Formula, Space group, Case, Functional, Result
alpha-NaFeO2-type SrHfN2, "R-3m, No. 166", -, r²SCAN, largest principal value of the r2SCAN BTE lattice thermal conductivity tensor at 300 K 7.68 W/(m K)
As2OS2, "P-1, No. 2", -, r2SCAN+rVV10, largest principal value of the r2SCAN BTE lattice thermal conductivity tensor at 300 K 3.13 W/(m K)
La3ScS6, "R-3, No. 148", -, r2SCAN+rVV10, largest principal value of the r2SCAN BTE lattice thermal conductivity tensor at 300 K 3.04 W/(m K)
CdBeSe2, "I-42d, No. 122", temperature: 300, r2SCAN+rVV10, "largest principal value of the r2SCAN BTE lattice thermal conductivity tensor at 300 K 7.85 W/(m K); average lattice thermal conductivity κL at 300 K without isotope scattering (Boltzmann transport equation, r2SCAN) 7.57 W/(m K); Γ_4ph/Γ_total of heat-carrying phonons at 300 K (r2SCAN, BTE) 11.6 %; Λ at κ_cum/κL = 0.5 (r2SCAN phonon BTE, 300 K) 162.0 nm; κph,a (300 K, r2SCAN BTE) 7.85 W/(m K); lattice thermal conductivity along the b axis at 300 K (BTE, r2SCAN) 7.85 W/(m K)"
chalcopyrite AgAlS2, "I-42d, No. 122", -, r²SCAN, largest principal value of the r2SCAN BTE lattice thermal conductivity tensor at 300 K 1.14 W/(m K); r2SCAN gain in phonon thermal conductivity at 300 K with all elements monoisotopic 0.43 %
ordered Mg0.8Zn0.2Se, "P21, No. 4", temperature: 300, r2SCAN+rVV10, "largest principal value of the r2SCAN BTE lattice thermal conductivity tensor at 300 K 12.37 W/(m K); average lattice thermal conductivity κL at 300 K without isotope scattering (Boltzmann transport equation, r2SCAN) 12.10 W/(m K); Γ_4ph/Γ_total of heat-carrying phonons at 300 K (r2SCAN, BTE) 14.8 %; Λ at κ_cum/κL = 0.5 (r2SCAN phonon BTE, 300 K) 119.9 nm; κph,a (300 K, r2SCAN BTE) 11.10 W/(m K); lattice thermal conductivity along the b axis at 300 K (BTE, r2SCAN) 12.37 W/(m K)"
MgCo2O4, "Fd-3m, No. 227", -, r²SCAN, largest principal value of the r2SCAN BTE lattice thermal conductivity tensor at 300 K 63.96 W/(m K)
double perovskite Ca2MgWO6, -, -, r²SCAN, largest principal value of the r2SCAN BTE lattice thermal conductivity tensor at 300 K 5.56 W/(m K)
Ga5As3Te3, "Cm, No. 8", temperature: 300, r2SCAN+rVV10, "largest principal value of the r2SCAN BTE lattice thermal conductivity tensor at 300 K 8.74 W/(m K); average lattice thermal conductivity κL at 300 K without isotope scattering (Boltzmann transport equation, r2SCAN) 8.27 W/(m K); Γ_4ph/Γ_total of heat-carrying phonons at 300 K (r2SCAN, BTE) 6.1 %; Λ at κ_cum/κL = 0.5 (r2SCAN phonon BTE, 300 K) 127.8 nm; κph,a (300 K, r2SCAN BTE) 8.34 W/(m K); lattice thermal conductivity along the b axis at 300 K (BTE, r2SCAN) 7.25 W/(m K)"
BiSbS3, "Pnma, No. 62", -, r2SCAN+rVV10, largest principal value of the r2SCAN BTE lattice thermal conductivity tensor at 300 K 3.10 W/(m K)
In6WO12, "R-3, No. 148", -, r²SCAN, largest principal value of the r2SCAN BTE lattice thermal conductivity tensor at 300 K 4.07 W/(m K)
Ga2CS, "I-42d, No. 122", -, r²SCAN, largest principal value of the r2SCAN BTE lattice thermal conductivity tensor at 300 K 29.19 W/(m K)